DFT results

1. Mg₃BiSb in P2₁/m: r²SCAN+rVV10 average Bader volume of Mg 8.2 Å³, average Bader volume of Bi 63.9 Å³, average Bader volume of Sb 59.3 Å³
2. FeGa₂S₄ (iron thiogallate) in P3̄m1: r²SCAN+rVV10 Fe-site Vzz -15.3 ×10²¹ V/m², Fe quadrupolar asymmetry parameter ηQ 0.25, Ga-site Vzz -6.80 ×10²¹ V/m², Ga quadrupolar asymmetry parameter ηQ 0.05, absolute value of the nuclear quadrupole coupling constant of gallium 28.1 MHz, highest Ga NQR frequency 14.1 MHz
3. Sc₂ZrFeCu₂Al₃ in Amm2: r²SCAN fractional change in magnetic moment per fractional change in volume 1.58, bulk modulus −V(∂P/∂V) 107 GPa
4. MgAg₃Ga₂ in Cmmm: r²SCAN density of states at the Fermi level 0.30 per eV per atom
5. YbPdAs in P6̄2m: r²SCAN V/N 19.0 Å3/atom
6. Dy₂Zn(SO₄)₂(TeO₃)₂ in P1̄: r²SCAN (remark: 4f levels left out) E_hull 0.0 meV per atom, density ρ 5.45 g cm⁻³, ΔHf (incl. SOC) -2.082 eV per atom
7. La₄CoZn₂ in P2₁/m: r²SCAN net magnetization 0.00 Bohr magnetons per atom
8. LaCuAlSi₂ in I4̄m2: r²SCAN V/N 18.1 Å3/atom
9. LiCu₃HfS₄ in P4̄3m: r²SCAN shifted to the HSE06 gap zero-frequency electronic refractive index 2.38, optical dielectric constant 5.67, index of refraction n for 589 nm light 2.51, Abbe number 14, optical absorption edge at 1 μm⁻¹ (direct transitions only) 3.27 eV, calculated onset–gap separation (E_onset − E_gap) 0.11 eV
10. Ba2PrRuO6 in Fm-3m: r²SCAN (remark: 4f levels left out) calculated smallest direct gap 1.19 eV
11. Ba₃CaO₄ in Amm2: r²SCAN + SOC valence-band spin-splitting energy 0.00 meV, spin splitting of the conduction band 0.00 meV
12. LaAgGa in Imm2: r²SCAN absorptive part of the interband relative permittivity at 3 eV 9.6, absorptive part of the interband relative permittivity at 5 eV 6.8
13. CsK2Ga9 in I-4m2: r²SCAN E_form -0.22 eV per atom
14. MnPt6Ge in P4/mmm: r²SCAN E_form -0.37 eV per atom
15. TlSrTiCl₆ in Cc: r²SCAN+U+rVV10 V/N 25.7 Å3/atom
16. CsNa₂Y₂(BO₃)(PO₄)₂ in Cmcm: HSE06 calculated smallest direct gap 6.76 eV, calculated Eg^SOC 6.75 eV